{"compound": "CrPd₂Au", "space_group": "P4/mmm", "system": "Li dopant on an Au site (Li_Au), substitution level 1/8", "method": "DFT-PBEsol", "substitution energy [eV]": -0.1}
{"compound": "Cu3Au-type PdCu₃", "system": "Li dopant on a Pd site (Li_Pd), substitution level 1/8", "method": "PET-OMat-S (machine-learned potential)", "substitution energy [eV]": 0.2}
{"compound": "Au7InSn2Sb2", "space_group": "Fmmm", "system": "Ag substituting for Au (6-fold site), 1 in 14", "method": "rev-vdW-DF2", "remark": "doubtful: it includes the strain energy of another functional's geometry", "substitution energy [eV]": 0.4}
{"compound": "stannite-type copper zinc germanium selenide", "system": "Sn dopant on a Zn site (Sn_Zn), substitution level 1/4", "method": "r2SCAN+rVV10", "substitution energy [eV]": 2.0}